Calculated properties

NiAs-type CrSb, (101̄0)-oriented surface, 3.5 Å slab by PBE (remark: doubtful: a reported test of magnetic order or of stability may not show what is said of it) → spin polarisation near the Fermi level 31.45 %
MgCdTe₂ in P3m1, No. 156 by PBE → calculated widest gap near the Fermi level 1.531 eV, calculated gap between filled and empty levels 1.531 eV
zinc blende InN, (110)-oriented surface, 14.3 Å slab by HSE06 → ionization potential 5.80 eV
cristobalite-type GeO₂ in P4₁2₁2, No. 92, (100)-oriented surface, 5.0 Å slab by SevenNet-l3i5+D3(BJ) (machine-learned potential) → surface energy 0.62 J/m²
RbTl₃Ga₄Se₄Te₄ in C222, No. 21 by PBEsol → mean electron effective mass 0.17 electron masses
MoAsI in R3m, No. 160, 2D sheet, 3 layers thick by LDA (remark: doubtful) → work function 5.42 eV
InAlO3 in R3c by PBE+D3 → calculated band gap 2.52 eV
Ni₂GeSi in Pmn2₁, No. 31, (010)-oriented surface, 10.5 Å slab by PET-OMat-S (machine-learned potential) → surface energy 1.54 J/m²
SnS₂ in Pa3̄, No. 205, (110)-oriented surface, 9.0 Å slab by PBE → surface energy -0.10 J/m²
Mg₅Hg₃ in P6₃/mcm, No. 193, point defect V_Mg⁰ (8-fold site), Hg-rich environment, 32 atoms per supercell by SevenNet-0 (machine-learned potential) → formation energy 0.21 eV
EuGe2-type CaSi₂, (112̄0)-oriented surface, 5.8 Å slab by PBE → mean distance to the nearest neighbour 2.666 Å, distance between the film's outermost nuclei 4.291 Å, shortest distance between two atoms 2.357 Å
Na₂SO₄-V by HSE06@PBE → calculated smallest direct gap 7.043 eV